| Formula | Symmetry | System | Theory | Remark | Result |
|---|---|---|---|---|---|
| PdNi2Sn4 | C2/m | - | GGA-PBEsol | - | D(E) averaged from about 0.2 eV below to about 0.2 eV above EF 0.378 states/eV per atom; isotropic shear modulus μ (Hill approximation) 48.82 GPa; Young's modulus (Voigt–Reuss–Hill average) 128.1 GPa; Poisson's ratio νH in the Hill approximation 0.312; speed of sound (longitudinal, polycrystalline) 4.456 km/s; isotropic aggregate VS 2.329 km/s |
| SrPt2CuGa(100) slab | I-4m2 | slab thickness = 8.3 Å | r²SCAN+SOC | - | D(E) averaged from about 0.2 eV below to about 0.2 eV above EF 0.460 states/eV per atom |
| V4C2PS | P-6m2 | - | rMS-RPBEl | - | D(E) averaged from about 0.2 eV below to about 0.2 eV above EF 0.534 states/eV per atom |
| La3CoAl3Si2(10-10) slab | P-62m | slab thickness = 18.4 Å | LDA | - | D(E) averaged from about 0.2 eV below to about 0.2 eV above EF 0.518 states/eV per atom |
| YMnAu4 | - | (110) film, about 8 Å thick, with Ag for the outermost Au | HSE | - | D(E) averaged from about 0.2 eV below to about 0.2 eV above EF 0.436 states/eV per atom; largest atomic spin magnetic moment 4.533 Bohr magnetons |
| NiAgIn2 | Imm2 | - | optB86b-vdW | - | D(E) averaged from about 0.2 eV below to about 0.2 eV above EF 0.444 states/eV per atom; Fermi-surface average of vF 7.308 10⁵ m/s |
| Co2PdNi2 | - | (10-11) film, about 9 Å thick (on the ordered crystal's own axes), with Cu for the outermost Pd | r²SCAN | - | D(E) averaged from about 0.2 eV below to about 0.2 eV above EF 1.010 states/eV per atom; spin polarization near EF -70.22 %; largest atomic spin magnetic moment 2.023 Bohr magnetons |
| Au5Ag | - | slab cut parallel to the (10-10) plane, film thickness ca. 9 Å, Miller–Bravais indices {11-20} in the hexagonal parent, Cu substitution at the outermost Au positions | rev-vdW-DF2 | doubtful | D(E) averaged from about 0.2 eV below to about 0.2 eV above EF 0.254 states/eV per atom |
| Sc3Pt2Al(100) slab | Immm | slab thickness = 5.3 Å | r²SCAN | - | D(E) averaged from about 0.2 eV below to about 0.2 eV above EF 0.690 states/eV per atom |
| Au2Ga5(001) slab | C2/c | slab thickness = 12.3 Å | PBEsol+D3(BJ) | - | D(E) averaged from about 0.2 eV below to about 0.2 eV above EF 0.317 states/eV per atom |
| SrIn5(100) slab | Cmmm | slab thickness = 4.7 Å | HSE | doubtful | D(E) averaged from about 0.2 eV below to about 0.2 eV above EF 0.511 states/eV per atom |
| Hf3Rh2CuGaAl2(010) slab | Amm2 | slab thickness = 12.4 Å | LDA | - | D(E) averaged from about 0.2 eV below to about 0.2 eV above EF 0.596 states/eV per atom |
| VB3 | R-3m | - | r²SCAN | - | D(E) averaged from about 0.2 eV below to about 0.2 eV above EF 0.153 states/eV per atom |
| TaCu | - | slab cut parallel to the (101) plane, approximately 10 Å thick, {221} in cubic notation, with nickel replacing the outermost copper | r²SCAN | - | D(E) averaged from about 0.2 eV below to about 0.2 eV above EF 0.755 states/eV per atom |
| Pd7GaAs2(100) slab | I4/mmm | slab thickness = 7.9 Å | TM | - | D(E) averaged from about 0.2 eV below to about 0.2 eV above EF 0.423 states/eV per atom |
| ordered Ba0.75Sr0.25(11-20) slab | P-6m2 | slab thickness = 4.3 Å | r²SCAN | - | D(E) averaged from about 0.2 eV below to about 0.2 eV above EF 2.191 states/eV per atom |
| Ag4Cu(110) slab | P4/nmm | slab thickness = 8.1 Å | AM05 | doubtful | D(E) averaged from about 0.2 eV below to about 0.2 eV above EF 0.230 states/eV per atom |
| Mg3Y3Au2Ga(10-10) slab | P-62m | slab thickness = 6.6 Å | r²SCAN | - | D(E) averaged from about 0.2 eV below to about 0.2 eV above EF 0.956 states/eV per atom |
| Fe6Ge2P(10-10) slab | P-62m | slab thickness = 21.8 Å | r²SCAN+rVV10 | - | D(E) averaged from about 0.2 eV below to about 0.2 eV above EF 0.498 states/eV per atom; spin polarization near EF -35.42 %; largest atomic spin magnetic moment 2.888 Bohr magnetons |
| ZnAl | P4/mmm | (110) surface, 6.0 Å film | r²SCAN | - | D(E) averaged from about 0.2 eV below to about 0.2 eV above EF 0.414 states/eV per atom |
| Ta2NbMo5(100) slab | I4/mmm | slab thickness = 9.0 Å | HSE | - | D(E) averaged from about 0.2 eV below to about 0.2 eV above EF 0.614 states/eV per atom |
| PtAu(100) slab | Cmmm | slab thickness = 6.9 Å | GGA-PBEsol | - | D(E) averaged from about 0.2 eV below to about 0.2 eV above EF 0.921 states/eV per atom |
| Hf5RuRh4 | - | (110) film, about 9 Å thick | HISS | - | D(E) averaged from about 0.2 eV below to about 0.2 eV above EF 0.338 states/eV per atom |
| MgPd2Ag6(001) slab | C2/m | slab thickness = 6.0 Å | BLYP | - | D(E) averaged from about 0.2 eV below to about 0.2 eV above EF 0.322 states/eV per atom |